First-principles data

1. Zr2AlB2 (Cmmm): DFT-r2SCAN density of states at the Fermi energy 0.25 per eV per atom
2. hexagonal Ni2P: DFT-r2SCAN density of states at the Fermi energy 0.64 per eV per atom